Computed values

crystal	space group	case	functional	formation energy E_f [eV]
KLiTe	P4/nmm, No. 129	neutral O interstitial (O_i), (001) biaxial strain ε = -1%, 24-atom cell, relative to the pure elements	SevenNet-0 (machine-learned potential)	-1.14